Calculated properties

CrPa2O7 [R-3m] / r²SCAN / theoretical Eg (insulating spin channel): 2.95 eV
Mn2AgAu8 [C2/m] / r²SCAN (remark: metallic, and in good metals electrons carry most of the heat) / bulk/shear modulus ratio: 4.55 / longitudinal speed of sound: 3.32 km s⁻¹ / transverse sound velocity: 1.37 km s⁻¹ / mean sound velocity vm: 1.55 km s⁻¹ / Debye temp.: 179 K / κ_min: 0.51 W/(m K)
PdCu6Zn2 [Immm] / r²SCAN / volume-normalised absorption cross-section of a small spherical particle in water over 400–700 nm: 23 μm²/μm³ / volume-normalised absorption cross-section of a small spherical particle in water over 700–1350 nm: 2.4 μm²/μm³
YCo2Zn4 [I4/mmm] / r²SCAN / atomic volume: 14.7 A^3/atom
goethite (iron(III) oxyhydroxide) / r2SCAN+U / band-gap shift per unit pressure: -11.4 meV/GPa / theoretical band-gap deformation potential dE_g/d ln V: 1.37 eV / theoretical rate of change of the minimum vertical gap with the natural logarithm of volume: 1.37 eV / relative change in magnetic moment per unit volumetric strain, (dM/M)/(dV/V): 0.05 / bulk modulus: 120 GPa [measured: bulk modulus = 140.3 GPa (goethite, 298 K, fitted with K' = 4.6, diamond anvil cell XRD)]
SrSbAs [Pm] / r2SCAN+rVV10 / volume-normalised absorption cross-section of a small spherical particle in water over 400–700 nm: 9.9 μm²/μm³ / volume-normalised absorption cross-section of a small spherical particle in water over 700–1350 nm: 2.8 μm²/μm³
Sc6AgIn5 [Cmmm] / r²SCAN / per-atom electron population of the occupied In(5p) states: 2.5 / In 5p-band center vs. EF (occupied states): -2.43 eV
Ba2Au4SnGe3 [P-4m2], 119Sn Mössbauer parameters / r²SCAN / δ(Sn) relative to CaSnO3 or SnO2: 2.16 mm/s / quadrupole splitting ΔEQ of Sn: 1.11 mm/s / principal component of the electric field gradient at the tin site: -13.4 ×10²¹ V/m² / electric field gradient asymmetry η at the tin nucleus: 0.00
NiSn3 [P6_3/m] / r²SCAN / atomic volume: 21.8 A^3/atom
YZr3 [Pmmn] / r²SCAN / g(EF): 0.74 per eV per atom
AgCuGa2Te2Se2 [C2] / r2SCAN+rVV10 / energy separation ΔE to the next valence band: 0.01 eV
AgBiMo4O14 [I4] / r²SCAN / ΔHf: -1.84 eV atom⁻¹
Cu6In [R-3] / r²SCAN / unscreened intraband plasma energy: 7.87 eV / lowest unscreened intraband plasma energy over electric-field directions: 7.50 eV / lowest plasmon frequency: 13.10 eV / localised surface plasmon Q factor (−ε1/ε2) for 633 nm light: 2.0 / percentage of solar radiation absorbed by an opaque slab: 21 % / luminous transmittance of a 10 nm thick film: 45 %
Sc4SnGe2 [I-42d] / r²SCAN / nearest-neighbour bond length d(Sc–Ge): 2.73 Å / nearest-neighbour bond length d(Sc–Sn): 2.87 Å
ZrPt2Zn2 [P2_1/m] / r²SCAN / per-atom electron population of the occupied Zr(4d) states: 3.3 / Zr 4d-band center vs. EF (occupied states): -3.00 eV / per-atom electron population of the occupied Pt(5d) states: 9.1 / Pt 5d-band center vs. EF (occupied states): -3.71 eV / per-atom electron population of the occupied Zn(3d) states: 10 / Zn 3d-band center vs. EF (occupied states): -7.63 eV
ScHf4In5 [P4/mmm] / r²SCAN / ΔHf: -0.32 eV atom⁻¹
TlAgPuBr6 [P-31c] / r2SCAN+rVV10 / electron density-of-states effective mass: 13 m0 / effective conduction band density of states (300 K): 1.2e+21 per cm³ / splitting between the lowest CB and the next like-spin CB: 0.00 eV / energy separation to the opposite-spin conduction band minimum: 1.22 eV / hole eff. mass: 1.5 m0 / hole DOS mass mdh: 1.4 m0
La2ScZrPt2 [Ibam] / r²SCAN / g(EF): 0.90 per eV per atom
Cs2MgGeS4 [Fddd] / r2SCAN+rVV10 / ΔHf: -1.26 eV atom⁻¹
Ti2MnPt [Fm-3m] / r²SCAN / ε2^inter(3 eV): 12 / ε2^inter(5 eV): 11
LaPd4Sn12 [Im-3] / r²SCAN / position of the reflectivity dip: 740 nm / dip reflectivity R_dip: 63 %
YScCu2Ge2 [P-3m1] / HSE06 / theoretical bandgap: 0.00 eV
Sr3CaTa2O9 [P2_1/c] / r²SCAN / conduction-band effective mass along b: 0.91 m0 / electron effective mass me* at 3° from the (001) normal: 1.1 m0 / electron m* at 3° relative to the a axis: 1.4 m0
KIn2Br3 [I4/mmm] / r2SCAN+rVV10 / ΔHf: -1.10 eV atom⁻¹
CuZn2F8 [C2/m] / r²SCAN / theoretical Eg (insulating spin channel): 1.47 eV
Mg3AgAu6 [P2_1/m] / r²SCAN / per-atom electron population of the occupied Ag(4d) states: 9.9 / Ag 4d-band center vs. EF (occupied states): -4.81 eV / per-atom electron population of the occupied Au(5d) states: 9.8 / Au 5d-band center vs. EF (occupied states): -4.76 eV
RbCoH4 [C2/m] / HSE06 / theoretical Eg (direct): 2.19 eV / theoretical band gap in the presence of spin-orbit coupling: 2.19 eV
NaAg2US4 [I-4m2] / r²SCAN / Drude plasma frequency: 0.55 eV / rms Fermi velocity ⟨v_F²⟩^(1/2): 1.92 ×10⁵ m/s / ρλ: 390 ×10⁻¹⁶ Ω m² / min. plasma freq.: 0.02 eV / largest intraband plasma frequency: 0.68 eV / ρλ product along the best axis: 260 ×10⁻¹⁶ Ω m²
MgZnSi [F-43m] / r²SCAN / Zn 3d PDOS at EF (states/eV/Zn atom): 0.006 / Si 3p PDOS at EF (states/eV/Si atom): 0.13
C18H12MnNO7 [P-1] / r2SCAN+rVV10 / per-atom electron population of the occupied C(2p) states: 2.6 / band center ε_2p − E_VBM of occupied C states: -5.37 eV / per-atom electron population of the occupied O(2p) states: 4.4 / band center ε_2p − E_VBM of occupied O states: -5.68 eV
C8H8Cl4N4Zn [Cmcm] / r2SCAN+rVV10 / mean net atomic charge of Zn from Bader analysis: 1.16 e / mean net atomic charge of C from Bader analysis: 0.53 e / mean net atomic charge of N from Bader analysis: -1.35 e / mean net atomic charge of H from Bader analysis: 0.35 e / mean net atomic charge of Cl from Bader analysis: -0.70 e
Sr2CaPbBr8 [P2/m] / r2SCAN+rVV10 / nearest-neighbour bond length d(Ca–Br): 2.90 Å / nearest-neighbour bond length d(Pb–Br): 3.00 Å / nearest-neighbour bond length d(Sr–Br): 3.02 Å